DFT results

r2SCAN+rVV10 gives BaZr4Te8 (barium zirconium telluride) [R-3m, No. 166] an elastic constant (C11) of 73.8 GPa, an elastic constant (C12) of 17.2 GPa, an elastic constant (C13) of 14.8 GPa, an elastic constant (C33) of 32.6 GPa, an elastic constant (C44) of 14.1 GPa and an elastic constant (C14) of -7.3 GPa.